| compound | case | theory | remark | result |
|---|---|---|---|---|
| pristine (100) surface of TiN | reaction GaMe3 → GaMe2* + Me* (GaMe3 = trimethylgallium) at a full inhibitor layer of aniline (bound by aniline → C6H6N* + ½ H2; 4.5 per nm²), slab cell with a surface area of 1.78 nm² | r²SCAN+rVV10 | not checked against measurements | reaction energy (from the separated reactants to the adsorbed products) 1.08 eV |
| chlorinated m-HfO₂(1̄11) (2.3 terminal Cl/nm², 6.9 bridging Cl/nm²) | reaction Cl* + Hf(NEtMe)4 → NEtMe* + HfCl(NEtMe)3 (Hf(NEtMe)4 = tetrakis(ethylmethylamido)hafnium), slab cell with a surface area of 1.31 nm² | rev-vdW-DF2//r²SCAN+rVV10 | not checked against measurements; includes the strain of a crowded layer | reaction energy (from the separated reactants to the adsorbed products) -0.68 eV; reaction energy (from the separated reactants to the separated products) 0.04 eV; desorption energy of the gaseous product 0.72 eV |
| methylated amorphous SiO2 (a model of SiOCH), with 2.8 Si-CH3 and 1.4 OH per nm², carrying the product of O-H* + Mo(PhEt)2 → O-Mo(PhEt)(PhEt·H)* | reaction Mo(PhEt)(PhEt·H)* + H2 → Mo(PhEt·H)(H2)* + PhEt (with the co-reactant's H-H bond parted), slab cell with a surface area of 1.45 nm² | HSE06-D3(BJ)//r²SCAN+rVV10 | not checked against measurements; one patch of a glass that a learned potential made; the precursor's own reaction is doubtful; the slab may have a lower form | reaction energy (from the separated reactants to the adsorbed products) -0.06 eV; reaction energy (from the separated reactants to the separated products) 0.54 eV; desorption energy of the gaseous product 0.60 eV |
| bare W(110) surface | reaction SiH3(NSi2H6) → SiH2(NSi2H6)* + H* at a full inhibitor layer of aniline (bound by aniline → C6H6N* + ½ H2; 2.7 per nm²), less one molecule per cell,, slab cell with a surface area of 1.48 nm² | rev-vdW-DF2//r²SCAN+rVV10 | not checked against measurements | reaction energy (from the separated reactants to the adsorbed products) -4.12 eV |
| bare Ru(0001) surface | reaction C8H20NSi* → CH2* + C7H18NSi* at a full inhibitor layer of (tert-butyl)(dimethylamino)dimethylsilane (bound by SiMe2(tBu)(NMe2) → SiC8H20N* + ½ H2; 1.9 per nm²), slab cell with a surface area of 1.57 nm² | RPBE//r²SCAN+rVV10 | r2SCAN+rVV10 missed its lab check on layers' densities and losses; other bonds change too; the products may lie far above their lowest places | reaction energy (to the adsorbed products) 0.59 eV |